{"compound": "SrMnPF", "space_group": "P4/nmm", "system": "wavelength: 179", "method": "HSE06 with independent particles", "HSE06 absorption coefficient at 179 nm [per μm]": 84.52, "ion-clamped IPA dielectric constant computed on HSE06 bands": 6.09}